DFT results

| Crystal | Case | Theory | Remark | ΔQ relative to Nb self-diffusion (ΔE_m − E_b, vacancy mechanism, E_b > 0 for attraction) [eV] |
|---|---|---|---|---|
| Zn on Nb's site in amorphous Ni60Nb40 | mean over sites | PBEsol on r²SCAN geometries | the same calculation in r2SCAN missed its lab check; a learned potential made the glass; only 2 sites gave a value; sites were chosen for an easy hop of the host's atom | -0.28 |